Simulation summary

With r2SCAN+rVV10, we obtain for the band of the C-C stretch of CH3 bonded to C (the lower in wavenumber of 2 such; 3 modes per cell) at the reacting site after the step O-H* + Hf(OiPr)4 → O-Hf(OiPr)3* + iPrOH on α-cristobalite SiO$_2$(101) with a single-silanol density of 4.9 nm⁻² (cell area 1.6 nm²) (remark: such values missed their lab check in r2SCAN+rVV10; the product may have lower forms) a harmonic wavenumber of the band's lowest mode of 836 cm-1, a harmonic wavenumber of the band's highest mode of 858 cm-1, a harmonic wavenumber (as seen by a field normal to the surface) of 847 cm-1 and a harmonic wavenumber (as seen by a field parallel to the surface) of 842 cm-1.